First-principles data

Crystal & Symmetry & Functional & Remark & Energy of mixing from ZrTaCoSi2 and ZrTaIrSi2 in the I-4m2 structure [meV/atom] \\
\hline
Zr2Ta2CoIrSi4 & C222 & PBEsol+SOC & doubtful: the cell and its end members may not have kept one structure & -4.065 \\